First-principles data

A Mn_{Ru} center in Ru₂Cl₅I (No. 38) (1 in every 8 substituted) was studied in r2SCAN meta-GGA (remark: doubtful: it includes the strain energy of another functional's geometry), where its substitutional energy equals -2.23 eV.